DFT results

| crystal | symmetry | theory | ratio of absorption cross-section to particle volume for a small sphere suspended in water at wavelengths of 400 to 700 nm [μm²/μm³] | ratio of absorption cross-section to particle volume for a small sphere suspended in water at wavelengths of 700 to 1350 nm [μm²/μm³] |
|---|---|---|---|---|
| Pd2La2SiP | P-6m2 | DFT-r2SCAN | 18 | 7.5 |
| Sm7Li8Ge10 | Cmmm | DFT-r2SCAN | 13 | 6.0 |
| AgY3 | P4/mmm | DFT-r2SCAN | 25 | 7.2 |
| PuRu3B2 | P6/mmm | DFT-r2SCAN | 14 | 4.6 |
| BaGe5 | Imma | DFT-r2SCAN | 9.0 | 2.9 |
| RhMn2Ta3 | P4/mmm | DFT-r2SCAN | 8.7 | 4.3 |
| ZnRh2Ta | I4/mmm | DFT-r2SCAN | 8.5 | 5.6 |
| Sr8Al | I4/mmm | DFT-r2SCAN | 51 | 8.2 |